Simulation summary

RPBE//rev-vdW-DF2 run on the reaction (Cp)* → CHCHCHCHCH* on Ru(10-11) finished: activation barrier from the adsorbed reactant = 0.58 eV